DFT results

## orthorhombic AgCoCuNi in Pmm2, under uniaxial strain of +1% in the [001] direction
DFT (PBEsol) results
cell parameter a: 2.562 angstrom
b-axis length: 4.274 angstrom
cell parameter along the c axis: 4.504 angstrom
mass density: 9.732 g/cc
nearest-neighbor distance averaged over all atoms: 2.510 angstrom
shortest bond length from Cu to its first coordination sphere: 2.556 angstrom

## monoclinic Mo₄NbV in P2₁/m, (001)-plane biaxial strain: +2.4%
r2SCAN meta-GGA results
cell parameter a: 2.798 angstrom
b-axis length: 4.544 angstrom
cell parameter along the c axis: 15.08 angstrom
mass density: 9.141 g/cc
nearest-neighbor distance averaged over all atoms: 2.647 angstrom
shortest bond length from Nb to its first coordination sphere: 2.725 angstrom

## monoclinic Nb₂PdTa₈ in C2/m, under uniaxial strain of -0.8% in the [010] direction
r2SCAN meta-GGA results
cell parameter a: 16.71 angstrom
b-axis length: 3.291 angstrom
cell parameter along the c axis: 7.335 angstrom
mass density: 14.84 g/cc
nearest-neighbor distance averaged over all atoms: 2.835 angstrom
shortest bond length from Nb to its first coordination sphere: 2.833 angstrom

## tetragonal Se₄SnTi in P4̄2c
r2SCAN meta-GGA results
cell parameter a: 5.835 angstrom
cell parameter along the c axis: 10.60 angstrom
mass density: 4.441 g/cc
nearest-neighbor distance averaged over all atoms: 2.428 angstrom
shortest bond length from Se to its first coordination sphere: 2.403 angstrom
longest Se–neighbour distance in the first coordination sphere: 2.553 angstrom